Q: What does RPBE give for the fcc Cu Σ7(111) twist GB with a solute Ta atom (area per solute atom of 1.16 nm²) (remark: only its sign in r2SCAN was checked against measurements)?
A: The Rice-Wang change in the work of separation per solute atom (negative if embrittling) (solute left where the cleavage finds it) is 0.78 eV.

Task: estimate the BEEF-vdW on rev-vdW-DF2 geometries result for an ordered monolayer of the thiol C18H38S (R-SH → RS* + ½ H2, R = octadecyl) on (0001) face of bare rhenium (remark: not checked against measurements; a small difference, which magnifies errors).
Answer: reaction energy per added molecule (on going from 3.81 to 4.36 per nm², negative if favourable) -1.7 eV and reaction energy per added molecule (on going from 4.36 to 5.08 per nm², negative if favourable) -1.0 eV